Calculated properties

Within M06-SX, Al2Pd4La in No. 139 is found to have a calculated bandgap of 0.00 eV.
Ga6ZnMg5 in No. 71 was studied in HSE06 hybrid DFT, where its D(E) averaged from about 0.4 eV below to about 0.4 eV above EF equals 0.307 states/eV per atom.
Within Stillinger-Weber (force field), CdHg4Te5 in Imm2 is found to have an average volume per atom of 33.8 Å3/atom.
A neutral missing Ge atom (v(Ge)) (site 6 of 8) in ordered Sn0.4375Si0.0625Ge0.5 in No. 1 (32-atom supercell) was studied in HSE06 hybrid DFT, where its calculated ε(lowest unoccupied) − ε(highest occupied) equals 0.000 eV.
CrNaSe2 in No. 160 was studied in DFT (PBEsol), where its electron effective mass equals 0.35 mₑ.
Within BLYP, a C substitutional on N (C(N)) in CsH2N in No. 1 (site fraction 1/8) is found to have a net spin magnetisation per cell of 1 μB and a largest atomic spin magnetic moment of 0.727 μB.
Within r²SCAN+rVV10, the (101) surface of Ca4PdAg in P4/mcc (9.5 Å film) (remark: doubtful: it includes the strain energy of another functional's geometry) is found to have an E_surf of 0.67 J m⁻².
Within PET-OMat-S (machine-learned potential), a Te substitutional on Sb (Te(Sb)) in BaMg2SbBi in No. 156 (site fraction 1/9) is found to have a substitutional energy of -0.60 eV.
A neutral missing Ge atom (v(Ge)) (site 4 of 4) in ordered Ge0.8Si0.2 in No. 12 (30-atom host supercell, Si-rich regime) was studied in PET-MAD-S 1.6 (machine-learned potential), where its ΔEf equals 2.69 eV.
Within M08-SO, ordered Ga0.25In0.75Sb0.75As0.25 in No. 6 (remark: doubtful: the k-mesh, or the interpolation on it, may be too coarse) is found to have a calculated bandgap of 0.76 eV.
Within HSE06 hybrid DFT, Ga substituting for Si (site 3 of 4) in SiO2 in P21/c (1 in 16) (remark: doubtful: the cell isn't fully relaxed) is found to have a calculated maximum gap around the Fermi energy of 5.303 eV, a calculated ε(lowest unoccupied) − ε(highest occupied) of 1.933 eV, a net spin magnetisation per cell of 1 μB and a largest atomic spin magnetic moment of 0.407 μB. When undoped SiO2 (α-quartz, P3121) is measured, the band gap is 8.9 eV.
Within r2SCAN meta-GGA, a (010)-oriented surface of ZrCa2O4 in No. 55 (slab thickness = 19.6 Å) is found to have an E_surf of 1.27 J m⁻².